DFT results

According to r2SCAN+rVV10, tetragonal Ac2O2Te [I4/mmm] has a magnetization M of 0.00 Bohr magnetons per atom.

According to r2SCAN+D4, orthorhombic SeCl2 [P212121] has a magnetization M of 0.00 Bohr magnetons per atom.